DFT results

Within r2SCAN+rVV10, an F atom (bonded to 3 La of the surface) of reacted XeF2 (split into Xe (with no bond to the surface) and 2 × F (on La)) on hexagonal La2O3(0001) hydroxylated to 10.0 OH groups/nm² (adsorbate coverage of 0.83 per nm²) (remark: one of several forms of this termination; the surface is metastable, as it has a lower form; other products may be lower) is found to have a shortest bond length F-La (to the surface) of 2.44 Å, a longest bond length F-La (to the surface) of 2.65 Å and a height above the adsorbate-free surface's top heavy atom of -0.7 Å.